intermetallic TiNbAl6 in Cmmm, orthorhombic, -0.5% [100] uniaxial strain by PET-OMat-S (machine-learned potential) → mean atomic volume 15.9 A^3/atom